{"compound": "orthorhombic Na2NiO2", "space_group": "Cmc21, #36", "method": "HSE06", "calculated smallest direct gap [eV]": 4.06}
{"compound": "monoclinic CaMgPN3", "space_group": "Cc, #9", "method": "r2SCAN", "shear modulus [GPa]": 77, "modulus of elasticity in tension [GPa]": 197}